Simulation summary

With HSE06-D3(BJ)//r2SCAN+rVV10, we obtain for the reaction In(OCH3)2* + F* + Si(CH3)3(OCH3)(g) → In(OCH3)3* + SiF(CH3)3(g) at a top In atom (originally bonded to 3 O and 3 F) on fluorinated bixbyite In2O3(111), with 3.4 F per nm² (1.78 nm² cell) (remark: not checked against measurements) a reaction energy of the ligand's uptake of -0.38 eV.
With r2SCAN+rVV10//rev-vdW-DF2, we obtain for the Langmuir–Hinshelwood step Ta(CH3CH(CH2)CH3)(CH3)3Cl(ad) + H(ad) → Ta(CH3)3Cl(ad) + CH3CH(CH3)CH3(ad) on Al3Ta(110) with Al termination (remark: the same calculation in rev-vdW-DF2 missed its lab check; a lower minimum lies just before the saddle) an activation barrier from the separately adsorbed reactants of 0.62 eV.